Crystal	Symmetry	Theory	Change in the HSE06 energy gap upon 1% in-plane stretching [meV]
Zn3CrN4	No. 31	HSE06, on r²SCAN's cells	6.0